1. Li2ReBr6 in P-31m: r2SCAN+rVV10 (remark: not the ground state; doubtful) harmonic mean of the directional hole effective masses 1.442 mₑ
2. Ag2SiS3 in Cmc21: LAK harmonic mean of the directional hole effective masses 0.918 mₑ
3. Zr2MoW3O16 in P1: GGA-PBEsol (remark: doubtful) harmonic mean of the directional hole effective masses 2.192 mₑ
4. Sr2PbB3P3O15 in C2: TM harmonic mean of the directional hole effective masses 1.730 mₑ
5. HfZr3S8 in P2/m: LDA harmonic mean of the directional hole effective masses 0.732 mₑ
6. half-Heusler NbCoGe: GGA-PBEsol (remark: doubtful) harmonic mean of the directional hole effective masses 0.567 mₑ
7. YClBr2 in C2/m: rVV10 harmonic mean of the directional hole effective masses 1.364 mₑ, Hill shear modulus 5.85 GPa, Hill Young's modulus E_H 15.15 GPa, Poisson's ratio from the Hill-averaged bulk and shear moduli 0.295
8. Hf2SSe3 in Pmn21, sheet, 3 layers: optB88-vdW harmonic mean of the directional hole effective masses 0.195 mₑ